DFT results

Within r²SCAN, the O atom (of those within 4 Å) whose 1s level changes most at an O vacancy holding two H (charge 0) in amorphous mixed oxide of indium, gallium and zinc in the atomic proportions 2:1:1 (remark: such values missed their lab check; a learned potential made the glass; some sites include a lasting rearrangement of the glass) is found to have a mean magnitude of the ¹⁷O quadrupolar coupling constant C_Q over 8 sites of 2.66 MHz, a ¹⁷O NMR quadrupolar coupling magnitude abs(C_Q), lowest of 8 sites of 1.51 MHz, a maximum magnitude of the ¹⁷O quadrupolar coupling constant C_Q over 8 sites of 4.50 MHz and a 1σ dispersion in the magnitude of C_Q (e²qQ/h) for ¹⁷O over 8 sites of 0.96 MHz.